Simulation summary

diamond cubic Si (Fd-3m), As on Si's site next to interstitial Cl, net spin 1 μB at charge +1 and 0 μB at charge 0, in a metastable form at charge +1 / HISS (remark: it has rearranged away from the named sites; one charge is never the lowest (negative U); this method missed its lab check) / charge-state transition level (1+/0) referenced to the VBM 0.37 eV / charge-state transition level (1+/0) under the CBM 1.05 eV
tantalum(IV) carbide (Fm-3m), migration of the In interstitial / PBEsol on r2SCAN geometries (remark: not checked against measurements) / 3D migration barrier 3.64 eV / dissolution energy of In at the rate-limiting saddle point (reference: bulk indium) 16.22 eV / relative energy of the true interstitial configuration, referenced to the most stable configuration with the atom on a host site 2.07 eV / direct interstitial hopping barrier (no intermediate substitutional configuration) 1.56 eV
bare (110)-oriented tantalum surface, surface Ta atom (bonded to 10 Ta, and to O of the adsorbate; 0.1 Å above the adsorbate-free surface's top heavy atom; one of 2 alike) beside intact adsorbed EtOH, coverage 0.81 per nm² / RPBE ΔSCF on r2SCAN+rVV10 geometries (remark: at best metastable, as a reacted form is lower) / BE(Ta 4f7/2) relative to the Fermi edge with single-line experimental calibration 22.06 eV / Ta 4f7/2 binding energy shift relative to the substrate peak 0.49 eV
bare β-Ga2O3 (010) surface, B atom (in B2H5; bonded to 3 H and B, and to O of the surface) of reacted B2H6 (split into B2H5 (on O) and H (on Ga)), coverage 0.73 per nm² / HSE06 ΔSCF on r2SCAN+rVV10 geometries (remark: its lab check passed, but had no case like this; the surface is metastable, as it has a lower form; other products may be lower) / BE(B 1s) relative to E_vac of the surface prior to adsorption (single-line experimental calibration) 197.31 eV